crystal	space group	case	functional	mean distance from Al to its 8 nearest neighbours [Å]
orthorhombic ordered Al0.5Ga0.5	Amm2	SL with (m, n) = (3, 3)	r2SCAN	2.765
orthorhombic CuAlPd2	Pmma	SL with (m, n) = (2, 2)	r2SCAN	2.614